{"formula": "MgZnGa", "sg": "C2/m, No. 12", "case": "(010) surface, 8.5 Å film", "xc": "DFT (PBEsol)", "remark": "doubtful", "mean density of states in a window of roughly ±0.2 eV centred on E_F [states/eV per atom]": 0.465}
{"formula": "Ti7Al", "sg": "Fm-3m, No. 225", "case": "neutral V_Ti (next to 2 Al and 10 Ti), 32-atom cell", "xc": "optB88-vdW", "mean density of states in a window of roughly ±0.4 eV centred on E_F [states/eV per atom]": 1.526}
{"formula": "Mo2S3Te", "sg": "P-3m1", "case": "neutral Mo vacancy (next to 6 S), 36-atom cell", "xc": "HSE06+D3(BJ)", "computed max. energy gap near E_F [eV]": 0.571, "computed energy gap between occupied and unoccupied states [eV]": 0.571}
{"formula": "BaTiO3", "sg": "C2/c, No. 15", "case": "(110) surface, 15.1 Å film", "xc": "hybrid DFT (HSE06)", "computed lowest direct band-gap energy E_dir [eV]": 5.216, "observed": "bulk BaTiO3 (tetragonal, P4mm): smallest direct gap = 3.05 eV (single crystal, 298 K, from k^2 extrapolation, optical absorption edge)"}
{"formula": "Sc3As2Se", "sg": "Immm, No. 71", "case": "(001) surface, 11.5 Å film", "xc": "hybrid DFT (HSE06)", "remark": "doubtful: it includes the strain energy of another functional's geometry", "surface energy [J/m²]": 1.6}
{"formula": "ZrCuGaSe3", "sg": "Cmcm, No. 63", "case": "(110) surface, 10.8 Å film", "xc": "MS1", "computed lowest direct band-gap energy E_dir [eV]": 0.948}
{"formula": "Sc2SiSe", "sg": "Cmcm", "xc": "MS0", "mean density of states in a window of roughly ±0.2 eV centred on E_F [states/eV per atom]": 0.441}
{"formula": "CeH2P2O6", "sg": "P-3m1", "case": "sheet, 2 layers", "xc": "rVV10", "conduction band minimum below the vacuum level [eV]": 5.4}
{"formula": "Y2Ir5P2", "sg": "P4/mmm, No. 123", "case": "neutral V_Ir (12-fold site), 36-atom cell, from the pure elements", "xc": "DFT (r2SCAN)", "ΔE_f [eV]": 1.8}
{"formula": "BaGaAlTe4", "case": "(100)-oriented film, about 8 Å thick (on the ordered crystal's own axes), with Se for the outermost Te", "xc": "hybrid DFT (HSE06)", "VBM depth below vacuum [eV]": 5.9}
{"formula": "KCr3S5", "sg": "C2/m, No. 12", "case": "neutral V_Cr (site 4 of 4), 36-atom cell", "xc": "DFT (r2SCAN)", "remark": "not the ground state", "total magnetization of the cell [μB]": 30, "maximum site-projected spin moment [μB]": 2.881}
{"formula": "HoOH", "sg": "F-43m", "case": "N substituting for O, 25% N", "xc": "DFT (PBEsol)", "cell parameter a [Å]": 5.194, "mean dopant-site bond length (CN = 4) [Å]": 2.234, "relative change in volume per atom [%]": -1.110}
{"formula": "ZrTi2N3", "sg": "P-3m1, No. 164", "case": "C_N (site 4 of 4), 1 in 24", "xc": "r²SCAN+D3(BJ)", "remark": "doubtful: it includes the strain energy of another functional's geometry", "substitution energy [eV]": 1.9}
{"formula": "Zn2PCl", "sg": "I-42d, No. 122", "xc": "hybrid DFT (HSE06)", "electron band mass [mₑ]": 0.21}
{"formula": "Cd2ZnTe3", "sg": "Pm", "case": "neutral Te vacancy (site 4 of 6), 24-atom cell, from the pure elements", "xc": "DFT (r2SCAN)", "ΔE_f [eV]": 2.9}
{"formula": "Cr2Ir", "sg": "Fd-3m, No. 227", "case": "neutral V_Ir, 24-atom cell", "xc": "vdW-DF-cx+U", "mean density of states in a window of roughly ±0.4 eV centred on E_F [states/eV per atom]": 0.741}
{"formula": "KO3Br", "sg": "R3m", "case": "(11-20) surface, 11.9 Å film", "xc": "PET-MAD-S 1.6+D3(BJ) (machine-learned potential)", "surface energy [J/m²]": 0.3}
{"formula": "Ti6Ni7", "sg": "R-3m, No. 166", "case": "(10-11) surface, 4.0 Å film", "xc": "r²SCAN+rVV10", "surface energy [J/m²]": 2.7}
{"formula": "CsCl-type RuSi", "sg": "Pm-3m", "case": "In substituting for Ru, 1 in 16", "xc": "rMS-RPBEl", "mean density of states in a window of roughly ±0.4 eV centred on E_F [states/eV per atom]": 0.235}
{"formula": "CaY2Se4", "sg": "Imma", "xc": "hybrid DFT (HSE06)", "computed max. energy gap near E_F [eV]": 1.948, "computed energy gap between occupied and unoccupied states [eV]": 1.948}
{"formula": "MgCoGa2", "case": "(010)-oriented film, about 7 Å thick (on the ordered crystal's own axes), with In for the outermost Ga", "xc": "DFT-LDA", "workfunction [eV]": 4.4}
{"formula": "Ta2MoAlN2", "sg": "P4/nmm, No. 129", "case": "neutral Mo_Ta (site 1 of 2), 48-atom cell", "xc": "MS1", "mean density of states in a window of roughly ±0.4 eV centred on E_F [states/eV per atom]": 0.311}
{"formula": "chalcopyrite ZnSnAs2", "sg": "I-42d", "case": "Mo substituting for Sn, 1 in 8", "xc": "r²SCAN+rVV10", "total magnetization of the cell [μB]": 2, "maximum site-projected spin moment [μB]": 1.432}
{"formula": "Pd3NiGa4", "sg": "R3, No. 146", "case": "Au_Ni, 1 in 4", "xc": "DFT (PBEsol)", "mean density of states in a window of roughly ±0.4 eV centred on E_F [states/eV per atom]": 0.261}